DFT results

Calculations on HfO4Pd [P-3m1] with r²SCAN yield a ΔE_f of -1.95 eV/atom. With r2SCAN+rVV10, we obtain for Be3Bi2P4 [P-1] a ΔE_f of -0.23 eV/atom. Calculations on BiO5Ti2 [P-1] with r2SCAN+U+rVV10 yield a ΔE_f of -2.73 eV/atom. Calculations on GeSe6Y2Zr [P-1] with r2SCAN+rVV10 yield a ΔE_f of -1.57 eV/atom. With r²SCAN, we obtain for CrFeGe [F-43m] a ΔE_f of 0.15 eV/atom. With r2SCAN+rVV10, we obtain for Ga2PdTe4 [C2/m] (non-spin-polarized) a ΔE_f of -0.38 eV/atom. With r²SCAN, we obtain for FeLiTe2 [P-3m1] a ΔE_f of -0.41 eV/atom. Calculations on NbNiO5Y [P-1] with r2SCAN+U yield a ΔE_f of -2.91 eV/atom. With r2SCAN+rVV10, we obtain for Ni4RuTa3Te4 [P2/m] a ΔE_f of -0.35 eV/atom. Calculations on Na2AlIO6 [Fm-3m] with r2SCAN+rVV10 yield a ΔE_f of -1.62 eV/atom. Calculations on MnO6SrW [P-1] with r2SCAN+U yield a ΔE_f of -2.44 eV/atom. With r²SCAN, we obtain for YAg3PdO4 [P-1] a ΔE_f of -1.20 eV/atom. Calculations on GeHfO6Sn [P321] (non-spin-polarized) with r2SCAN+U+rVV10 yield a ΔE_f of -2.60 eV/atom. With r²SCAN, we obtain for Ba2S5W [P21/c] a ΔE_f of -1.54 eV/atom. Calculations on SrW2O7 [P-1] with r²SCAN yield a ΔE_f of -2.60 eV/atom. Calculations on Cl6ISb [C2/m] with optB86b-vdW yield a ΔE_f of -0.66 eV/atom. With r²SCAN, we obtain for Ce2Co12P7 [P-6] a ΔE_f of -0.70 eV/atom. Calculations on Co5Ga2HfMoZn [C2/m] with r²SCAN yield a ΔE_f of -0.19 eV/atom. With r²SCAN, we obtain for CaSe2Ti [P2/c] a ΔE_f of -1.71 eV/atom. With r²SCAN, we obtain for SiZr6 [P21/m] a ΔE_f of -0.29 eV/atom. Calculations on MoGe3P5 [P-1] with r²SCAN yield a ΔE_f of -0.14 eV/atom. Calculations on AuV3O6 [Pm] with r2SCAN+U yield a ΔE_f of -2.03 eV/atom. Calculations on Ge2Sb5Sn2 [P3m1] with r2SCAN+rVV10 yield a ΔE_f of 0.02 eV/atom. With r2SCAN+rVV10, we obtain for Cs2SrCdI6 [R3] a ΔE_f of -1.46 eV/atom. Calculations on CoPd2Pt [P-6m2] with r²SCAN yield a ΔE_f of 0.00 eV/atom. Calculations on H2InO4Tl [Pm] with r2SCAN+rVV10 yield a ΔE_f of -1.28 eV/atom. With r²SCAN, we obtain for MnRuSi2 [P21] a ΔE_f of -0.50 eV/atom. With r²SCAN, we obtain for SiY4Zr [C2/m] a ΔE_f of -0.31 eV/atom. With r2SCAN+rVV10, we obtain for BiSc3O6 [R-3] (no spin) a ΔE_f of -3.20 eV/atom. Calculations on CoCuIn2Se5 [P-1] with r2SCAN+rVV10 yield a ΔE_f of -0.48 eV/atom. Calculations on As3CuHf5 [P63/mcm] with r²SCAN yield a ΔE_f of -0.76 eV/atom. Calculations on Sr2YGaO5 [Cc] with r2SCAN+U yield a ΔE_f of -3.06 eV/atom.